Calculated properties

Q: What does PBE give for V9CoB6 (space group I4/m)?
A: The magnetic moment is 0.07 μB per atom.